Calculated properties

* silicon-I, Au_Si–Ge_Si complex, charge +1, spin 1, about Cs symmetry, nucleus: Si with 4 Si at 2.34 to 2.36 Å, 3.88 Å from the atom with the most spin, mean of 2 alike: PBEsol on HSE06 geometries (remark: the ground state is unsure; the isotropic part lacks core polarization) isotropic hyperfine constant a(²⁹Si) -5.22 MHz, axial component b of the ²⁹Si hyperfine tensor (A∥ = a + 2b) -1.93 MHz
* 4H-silicon carbide, Sc_Si–C_i complex, 4H polytype, charge 0, spin 1/2, on the quasi-cubic site of Si, about Cs symmetry, nucleus: Si with 4 C at 1.83 to 1.95 Å, 4.6 Å from the atom with the most spin: DFT-HSE06 (remark: the isotropic part lacks core polarization) isotropic hyperfine constant a(²⁹Si) -14.7 MHz, axial component b of the ²⁹Si hyperfine tensor (A∥ = a + 2b) -1.78 MHz
* Si2N2O (Cmc21), Mn on Si's site, charge -2, spin 5/2, about C1 symmetry, nucleus: Si with 3 N at 1.64 to 1.75 Å and 1 O at 1.65 Å, 3.01 Å from the atom with the most spin, mean of 2 alike: PBEsol on HSE06 geometries (remark: the isotropic part lacks core polarization) isotropic hyperfine constant a(²⁹Si) -3.83 MHz, axial component b of the ²⁹Si hyperfine tensor (A∥ = a + 2b) -0.47 MHz
* alpha-quartz silica (No. 154), Ge_Si–S_O complex, charge +1, spin 1/2, about C1 symmetry, nucleus: Si with 3 O at 1.58 to 1.59 Å and 1 S at 2.18 Å, 2.18 Å from the atom with the most spin: r²SCAN on HSE06 geometries (remark: the isotropic part lacks core polarization) isotropic hyperfine constant a(²⁹Si) 21.0 MHz, axial component b of the ²⁹Si hyperfine tensor (A∥ = a + 2b) 0.59 MHz
* β-silicon nitride, Hf_Si–Mg_Si complex, charge -1, spin 1/2, about Cs symmetry, nucleus: Si with 4 N at 1.69 to 1.72 Å, 1.69 Å from the atom with the most spin: DD-PBE0 on HSE06 geometries (remark: the isotropic part lacks core polarization) isotropic hyperfine constant a(²⁹Si) 28.2 MHz, axial component b of the ²⁹Si hyperfine tensor (A∥ = a + 2b) 0.54 MHz
* hafnon (hafnium silicate), point defect Sn_Hf, charge -1, spin 1/2, about D2d symmetry, nucleus: Si with 4 O at 1.61 to 1.63 Å, 3.65 Å from the atom with the most spin, mean of 4 alike: r²SCAN on HSE06 geometries (remark: this charge is never the stable one; the isotropic part lacks core polarization) isotropic hyperfine constant a(²⁹Si) -16.9 MHz, axial component b of the ²⁹Si hyperfine tensor (A∥ = a + 2b) -1.40 MHz
* zinc-blende SiGe, Sn_Ge–V_Si complex, an ordered alloy, charge +1, spin 1/2, about Cs symmetry, nucleus: Si with 3 Ge at 2.39 to 2.44 Å and 1 Sn at 2.68 Å, 5.86 Å from the atom with the most spin: r²SCAN on HSE06 geometries (remark: sensitive to the k-mesh; the isotropic part lacks core polarization) isotropic hyperfine constant a(²⁹Si) -59.0 MHz, axial component b of the ²⁹Si hyperfine tensor (A∥ = a + 2b) -8.77 MHz
* alpha-aluminum oxide, Mg_Al–Si_Al complex, charge -1, spin 1/2, about C1 symmetry, nucleus: Si with 3 O at 1.69 to 1.74 Å, part of the defect and with the most spin: PBEsol on HSE06 geometries (remark: this charge is never the stable one; the isotropic part lacks core polarization) isotropic hyperfine constant a(²⁹Si) -2290 MHz, axial component b of the ²⁹Si hyperfine tensor (A∥ = a + 2b) -39.3 MHz